At the HSE06+D3 level, CdPSeS2 (C2/m) shows a computed band gap E$_{g}$ of 2.62 eV. At the Stillinger-Weber (force field) level, Cd2HgZnS4 (R3m) (+3% uniaxial strain along [1-100]) (remark: without LO-TO splitting) shows a top zone-centre optical mode of 438 cm-1. According to LDA, ordered CdS$_{0.2}$Te$_{0.8}$ (I-4m2) has a computed direct band gap of 0.481 eV. According to GGA-PBEsol, Au$_{2}$Si$_{2}$Y (I4/mmm) (in the unit cell of YFe$_{2}$Si$_{2}$) has a wavenumber of the lowest-lying optical phonon at the Brillouin zone centre (negative if imaginary) of 103.5 cm-1. According to HSE, BaIrO$_{6}$Si (P312) has a magnetization M of 0.33 μB per atom. At the PBEsol+DMFT level, Ti2Mo (I4/mmm) shows a highest long-lived on-site d-electron moment in the paramagnetic (PM) phase of 0.195 μ_B, a largest instantaneous d-shell moment m$_{inst}$ of 1.744 μ_B and a ratio of the quasiparticle effective mass to the band mass of 1.183. At the optB86b-vdW level, Cd$_{2}$O$_{4}$Pt (Pbam) (in the unit cell of Ca$_{2}$PtO$_{4}$) shows a computed direct band gap of 0.433 eV. According to MACE-MPA-0 (machine-learned potential), MnNi$_{7}$ (Fm-3m) (remark: without LO-TO splitting) has a top zone-centre optical mode of 284 cm-1. According to HSE, Ir2CoCuAl4 (C222) has a wavenumber of the lowest-lying optical phonon at the Brillouin zone centre (negative if imaginary) of -587.8 cm-1. According to r²SCAN, GaAl2P3 (I-4m2) (at 1 GPa) has a computed band gap E$_{g}$ of 1.88 eV. At the GGA-PBEsol level, AgO$_{4}$VZn (I-4) shows a wavenumber of the lowest-lying optical phonon at the Brillouin zone centre (negative if imaginary) of 37.98 cm-1, an average ε$_{∞}$ of 4.443, an isotropically averaged refractive index n(λ → ∞) of 2.108 and a n$_{e}$ − n$_{o}$ of -0.232. At the SevenNet-0 (machine-learned potential) level, SrMg3SnN4 (Cm) shows a wavenumber of the lowest-lying optical phonon at the Brillouin zone centre (negative if imaginary) of 64.44 cm-1.